Computed values

scalar-relativistic MP2 run on an isolated pair of neutral Ar and Sn atoms, lowest electronic state found, relative to the separate atoms (remark: not checked against measurements) finished: energy relative to the separated atoms at R = 0.25 Å = 9402.2 eV, energy relative to the separated atoms at R = 0.3 Å = 6282.3 eV, energy relative to the separated atoms at R = 0.35 Å = 4253.9 eV, energy relative to the separated atoms at R = 0.4 Å = 2987.8 eV, energy relative to the separated atoms at R = 0.45 Å = 2172.0 eV, energy relative to the separated atoms at R = 0.5 Å = 1623.8 eV
scalar-relativistic PBE0 run on an isolated pair of neutral He and Au atoms, lowest electronic state found, relative to the separate atoms (remark: not checked against measurements) finished: energy relative to the separated atoms at R = 2.4 Å = 0.159 eV, energy relative to the separated atoms at R = 2.6 Å = 0.085 eV, energy relative to the separated atoms at R = 2.8 Å = 0.043 eV
scalar-relativistic CCSD(T) run on isolated neutral Se–Tl diatomic system, pair energy minus the sum of the isolated-atom energies, lowest state found (remark: not checked against measurements; lacks spin-orbit coupling, which matters here) finished: energy relative to the separated atoms at R = 1.1 Å = 147.5 eV, energy relative to the separated atoms at R = 1.2 Å = 93.98 eV, energy relative to the separated atoms at R = 1.3 Å = 60.37 eV, energy relative to the separated atoms at R = 1.4 Å = 38.74 eV, energy relative to the separated atoms at R = 1.5 Å = 24.54 eV, energy relative to the separated atoms at R = 1.6 Å = 15.09 eV
scalar-relativistic PBE0 run on isolated neutral C–Cl diatomic system, pair energy minus the sum of the isolated-atom energies, lowest state found (remark: not checked against measurements) finished: energy relative to the separated atoms at R = 0.35 Å = 733.4 eV, energy relative to the separated atoms at R = 0.4 Å = 522.8 eV, energy relative to the separated atoms at R = 0.45 Å = 384.5 eV, energy relative to the separated atoms at R = 0.5 Å = 291.5 eV, energy relative to the separated atoms at R = 0.6 Å = 180.2 eV, energy relative to the separated atoms at R = 0.7 Å = 114.1 eV